formula & space group & case & functional & remark & substitution energy [eV] \\
\hline
ordered ZnS$_{0.5}$Te$_{0.5}$ & R3m & substitutional P impurity at the S site, on 1 of 7 sublattice sites & LDA & doubtful: it includes the strain energy of another functional's geometry & 1.45 \\